- YCaS2 (#166): DFT-PBEsol density of states within about 0.2 eV of the Fermi level 0.328 states/eV per atom, mean Fermi velocity 6.773 10⁵ m/s, shear modulus (Hill average) 51.81 GPa, Young's modulus (Hill average) 128.0 GPa, elastic constant C11 146.9 GPa, elastic constant C12 39.25 GPa